- gallium molybdenum oxide Ga2MoO6 (P42/mnm): DFT (r2SCAN) formation energy relative to the convex hull 72 meV/atom, cohesion energy 5.16 eV atom⁻¹, theoretical density 5.93 g/cc
- gold indium chromium sulfide AuInCr4S8 (F-43m): DFT (r2SCAN) formation energy relative to the convex hull 0.0 meV/atom, cohesion energy 4.02 eV atom⁻¹, theoretical density 4.84 g/cc, DFT+SOC formation energy -0.915 eV atom⁻¹
- BN (Fmm2): r²SCAN+rVV10 formation energy relative to the convex hull 0.0 meV/atom, cohesion energy 6.96 eV atom⁻¹, theoretical density 2.31 g/cc; vs experimental value: BN (cubic, F-43m): cohesive energy = 309 kcal/mol (four-coordinate structure); BN (hexagonal B12): density = 2.25 g/cm³ (X-ray density)
- thallium samarium selenide TlSmSe2 (R-3m): r²SCAN+rVV10 (remark: 4f levels left out) formation energy relative to the convex hull 0.0 meV/atom, theoretical density 7.20 g/cc, DFT+SOC formation energy -1.564 eV atom⁻¹; vs experimental value: TlSmSe2 (monoclinic): density = 6.94 g/cm³ (X-ray)